Computed values

| Formula | Space group | System | Functional | Result |
|---|---|---|---|---|
| cubic Laves phase TiCr2 | - | - | r²SCAN | density 6.35 g/cm³; energy relative to competing phases 80 meV atom⁻¹; E_coh 3.79 eV per atom; density of states at the Fermi level 0.46 per eV per atom |
| HfTi6Sn4 | R-3m | - | r²SCAN | density 7.33 g/cm³; energy relative to competing phases 14 meV atom⁻¹; E_coh 4.71 eV per atom; density of states at the Fermi level 0.60 per eV per atom |
| NiAs-type TiAs | P63/mmc | - | r²SCAN | density 5.78 g/cm³; energy relative to competing phases 7 meV atom⁻¹; E_coh 4.83 eV per atom; density of states at the Fermi level 0.80 per eV per atom |
| PbFCl-type lanthanum fluoride selenide | P4/nmm | - | r²SCAN | density 6.35 g/cm³; energy relative to competing phases 8 meV atom⁻¹; E_coh 5.78 eV per atom |
| Nb5Cu4Si4 | I4/m | - | r²SCAN | density 7.42 g/cm³; energy relative to competing phases -13 meV atom⁻¹; E_coh 5.65 eV per atom; density of states at the Fermi level 0.28 per eV per atom |
| CuAl3As2Te2 | P-4m2 | - | r2SCAN+rVV10 | density 4.60 g/cm³; energy relative to competing phases 14 meV atom⁻¹; E_coh 3.80 eV per atom |
| Sc2HCl2 | P-3m1 | - | r²SCAN | density 2.91 g/cm³; energy relative to competing phases 190 meV atom⁻¹; E_coh 4.01 eV per atom; density of states at the Fermi level 0.63 per eV per atom |
| Zr2MoIn | P4/mmm | - | r²SCAN | density 7.98 g/cm³; energy relative to competing phases 9 meV atom⁻¹; E_coh 5.13 eV per atom; density of states at the Fermi level 0.55 per eV per atom |
| Lu2ZrO5 | Cmcm | - | r²SCAN | density 7.24 g/cm³; energy relative to competing phases 37 meV atom⁻¹; E_coh 7.36 eV per atom |
| NbCrGe | P-62m | no spin | r2SCAN+rVV10 | density 8.32 g/cm³; E_coh 5.11 eV per atom; density of states at the Fermi level 0.533 per eV per atom |
| Cs4FeMo3O12 | Cc | - | r2SCAN+U | density 4.24 g/cm³; energy relative to competing phases 7 meV atom⁻¹ |
| MgAuIn | P-62m | - | r²SCAN | density 9.24 g/cm³; energy relative to competing phases 49 meV atom⁻¹; E_coh 2.92 eV per atom; density of states at the Fermi level 0.29 per eV per atom |
| CsLaTe2 | R-3m | - | r2SCAN+rVV10 | density 5.10 g/cm³; energy relative to competing phases -110 meV atom⁻¹; E_coh 4.26 eV per atom |
| SrHgSn | P6_3mc | - | r2SCAN+rVV10 | density 7.90 g/cm³; energy relative to competing phases -39 meV atom⁻¹; E_coh 2.72 eV per atom; density of states at the Fermi level 0.08 per eV per atom |
| Ho2MgTiO6 | P2_1/c | - | r²SCAN | density 7.43 g/cm³; energy relative to competing phases -4 meV atom⁻¹ |
| LuZrN2 | R-3m | - | r²SCAN | density 9.74 g/cm³; energy relative to competing phases -1 meV atom⁻¹; E_coh 6.92 eV per atom; density of states at the Fermi level 0.24 per eV per atom |